Simulation summary

α-cristobalite SiO2(101) with 4.9 F per nm², etch step (*O)3SiF + HF(g) + NH3(g) → (*O)2SiF2 + *OH + NH3(g) (HF breaking the Si-O back bond, with NH3 as the proton's relay), 1.63 nm² cell
functional: HSE06-D3(BJ)//r2SCAN+rVV10 with a ωB97M-V cluster correction
remark: r2SCAN+rVV10 missed its lab check on barriers; a higher saddle may lie on the way; the saddle covers only a later part of the step
activation barrier relative to the adsorbed reactants: 0.76 eV
E(TS) − E(separated reactants): -0.20 eV
ΔE$_{overall}$ (maximum of later-state minus earlier-state energy, incl. desorption): 0.76 eV

slab of Ge(111) whose top-layer atoms are each capped with one H, etch step (*Ge)SiH(OH)2 + H2O(g) → *GeH + SiH(OH)3(g) (H2O breaking the last Si-Ge back bond), 1.25 nm² cell
functional: HSE06-D3(BJ)//r2SCAN+rVV10
remark: r2SCAN+rVV10 missed its lab check on barriers
activation barrier relative to the adsorbed reactants: 1.14 eV
E(TS) − E(separated reactants): 0.74 eV
reverse barrier height measured from the adsorbed product state: 1.59 eV

2×1-reconstructed clean Si(001), reaction PH2C(CH3)3(g) → PHC(CH3)3* + H* (dissociative adsorption) at neighbouring atoms of two dimers in one row (bare Si and bare Si), 2.36 nm² cell
functional: RPBE//r2SCAN+rVV10
remark: r2SCAN+rVV10 missed its lab check on barriers; the path was followed in a higher electronic state
activation barrier relative to the adsorbed state: 0.38 eV

β-phase Si$_3$N$_4$(0001) at coverages of 6.0 NH$_2$ nm⁻² and 6.0 NH nm⁻², reaction N-H* + SiH2(NMe2)2 → N-SiH2(NMe2)* + HNMe2 (first ligand exchange), 1.50 nm² cell
functional: r2SCAN+rVV10
remark: this method missed its lab check on barriers; a higher saddle may lie on the way
energy barrier relative to the adsorbed reactants: 1.15 eV
ΔE‡ relative to separated reactants: 0.60 eV
E$_a$,rev (from adsorbed products): 1.20 eV
effective activation barrier E$_{eff}$ (maximum height of any state above any preceding state, desorption included): 1.15 eV

hydrogen-passivated Si$_{0.5}$Ge$_{0.5}$(100)-2×1 surface with a single H bonded to every dimer atom, etch step (*Ge)(*Si)GeH2 → the surface without it + GeH2(g) (GeH2 leaving; once the site has reacted with 1 H2), at the Ge that starts bonded to H at 1.53, H at 1.54, Si at 2.39 and Ge at 2.43 Å, whose 2.39 Å bond breaks, whose 2.43 Å bond breaks, 1.22 nm² cell
functional: rev-vdW-DF2//r2SCAN+rVV10
remark: r2SCAN+rVV10 missed its lab check on barriers; no saddle was found; one random arrangement of the alloy
activation energy: 3.58 eV

hydroxylated α-Al$_2$O$_3$(0001) surface bearing 15.3 bridging OH per nm², reaction O-SiH3* + H2O → O-SiH2(OH)* + H2 (co-reactant's ligand exchange; following O-H* + SiH3(NiPr2) → O-SiH3* + HNiPr2; the grafted Si is bonded to one O of the surface), 1.37 nm² cell
functional: HSE06-D3(BJ)//r2SCAN+rVV10
remark: r2SCAN+rVV10 missed its lab check on barriers
energy barrier relative to the adsorbed reactants: 1.70 eV
ΔE‡ relative to separated reactants: 1.06 eV
E$_a$,rev (from adsorbed products): 2.24 eV